monoclinic Mo1 N6 Sc5 (space group C2/m), P-for-N substitution (site 2 of 2), 1 in 18 by vdW-DF3-opt1 => electronic density of states near the Fermi level (within about 0.4 eV) 0.373 states/eV per atom
triclinic Pt1 Ta4 (space group P-1) by DFT-PBEsol => electronic density of states near the Fermi level (within about 0.4 eV) 0.763 states/eV per atom, polycrystalline shear modulus in the Voigt-Reuss-Hill approximation 82.63 GPa, aggregate Young's modulus Y (VRH) 221.4 GPa, Poisson's ratio (Voigt–Reuss–Hill average) 0.340, polycrystalline P-wave velocity 4.363 km s⁻¹, S-wave velocity of the polycrystalline material 2.149 km s⁻¹
Ti5VN3 (space group Cmmm), Fe substituting for V, 1 in 4 by DFT-PBEsol => electronic density of states near the Fermi level (within about 0.4 eV) 0.582 states/eV per atom, spin polarisation near the Fermi level 1.33 %, total magnetic moment per cell 1.482 μ_B, maximum spin magnetic moment on a single atom 1.339 μ_B
rhombohedral Mg3 Rh4 Ti1 (space group R-3m), neutral Mg vacancy (next to 6 Mg and 8 Rh), 32-atom cell by TM => electronic density of states near the Fermi level (within about 0.4 eV) 0.463 states/eV per atom
YZn2Ga2 (space group P4/nmm), neutral Ga-on-Zn antisite (4-fold site), 30-atom cell by r2SCAN+D3(BJ)-ATM => electronic density of states near the Fermi level (within about 0.4 eV) 0.222 states/eV per atom
monoclinic Nb5 Te1 (space group C2/m), I-for-Te substitution, 1 in 4 by HSE03 => electronic density of states near the Fermi level (within about 0.4 eV) 0.594 states/eV per atom
tetragonal Ca1 N1 Rh1 (space group P4_2/mmc), Mn-for-Rh substitution, 1 in 8 by DFT (LDA) => electronic density of states near the Fermi level (within about 0.4 eV) 0.457 states/eV per atom, spin polarisation near the Fermi level -6.03 %, total magnetic moment per cell 2.611 μ_B, maximum spin magnetic moment on a single atom 2.783 μ_B
monoclinic Co2 La4 Mg3 (space group P2/m) by DFT (LDA) => electronic density of states near the Fermi level (within about 0.4 eV) 0.918 states/eV per atom
rhombohedral Ga1 Pd1 Sr1 Zn1 (space group R3m) by DFT-PBEsol => electronic density of states near the Fermi level (within about 0.4 eV) 0.465 states/eV per atom
9R-BaRuO3 (space group R-3m), Rb substituting for Ba (site 2 of 2), 1 in 6 by hybrid DFT (HSE06) => electronic density of states near the Fermi level (within about 0.4 eV) 0.332 states/eV per atom
Cu2ZrTe3 (space group C2/m) by DFT (LDA) => electronic density of states near the Fermi level (within about 0.4 eV) 0.124 states/eV per atom
Pd5BiSe (space group P4/mmm), Ge substituting for Bi, 1 in 4 by DFT (r2SCAN) => electronic density of states near the Fermi level (within about 0.4 eV) 0.609 states/eV per atom
tetragonal Ag2 Nb1 Pd9 (space group P4/mmm), Cd-for-Ag substitution, 1 in 4 by hybrid DFT (HSE06) => electronic density of states near the Fermi level (within about 0.4 eV) 0.489 states/eV per atom
orthorhombic In2 Pd1 Pt2 Ti3 Zn1 (space group Amm2), neutral C at an interstitial site, 27-atom cell by DFT-PBEsol => electronic density of states near the Fermi level (within about 0.4 eV) 0.609 states/eV per atom
hexagonal Cu2 Yb1 (space group P6_3/mmc), Pd-for-Cu substitution (site 1 of 2), 1 in 24 by DFT (r2SCAN) (remark: doubtful: the average over energy may be far from the value at the Fermi level itself, and can even change the other way) => electronic density of states near the Fermi level (within about 0.4 eV) 2.756 states/eV per atom
tetragonal Ag1 Ga2 Se4 (space group P-42m), In-for-Ag substitution, 1 in 4 by DFT (r2SCAN) => electronic density of states near the Fermi level (within about 0.4 eV) 0.365 states/eV per atom
orthorhombic Mg1 P3 Rh4 Y2 (space group C222), Sb-for-P substitution (8-fold site), 1 in 9 by hybrid DFT (HSE06) => electronic density of states near the Fermi level (within about 0.4 eV) 0.307 states/eV per atom
tetragonal Al8 Co1 Hf2 (space group P4/mmm), Zr-for-Hf substitution, 1 in 8 by DFT (r2SCAN) => electronic density of states near the Fermi level (within about 0.4 eV) 0.354 states/eV per atom
tetragonal Bi2 Sn1 Zn1 (space group I-42d), In-for-Sn substitution, 1 in 8 by HSEsol => electronic density of states near the Fermi level (within about 0.4 eV) 0.148 states/eV per atom
YZrGe (space group I4/mmm) by DFT-PBEsol => electronic density of states near the Fermi level (within about 0.4 eV) 0.993 states/eV per atom
Y2Pt3PdGa4 (space group P-4m2), neutral Pt vacancy (4-fold site), 30-atom cell by r2SCAN+SOC => electronic density of states near the Fermi level (within about 0.4 eV) 0.518 states/eV per atom
cubic Co3 In7 (space group Im-3m) by r2SCAN+rVV10 => electronic density of states near the Fermi level (within about 0.4 eV) 0.544 states/eV per atom, spin polarisation near the Fermi level -59.02 %, maximum spin magnetic moment on a single atom 1.294 μ_B
B2 IrAl by r2SCAN+D3(BJ)-ATM => electronic density of states near the Fermi level (within about 0.4 eV) 0.312 states/eV per atom
Mo, substitutional Sr atom, 3.12% Sr by hybrid DFT (HSE06) => electronic density of states near the Fermi level (within about 0.4 eV) 0.442 states/eV per atom